Calculated properties

interstitial H at the coincidence heterointerface joining Al-terminated θ-phase CuAl2(001) to Ta-terminated WC-structured TaN(0001) (Γ = 1/1.08 atoms/nm², 3:15 interface supercell, twisted by 15°, TaN lattice strained 0.1% and -3.7%) was studied in RPBE (remark: not checked against measurements; an idealized interface, with no sites tried inside the TaN), where its energy of the solute at its most stable segregation site minus that at an interstitial site in bulk CuAl2 equals -0.31 eV.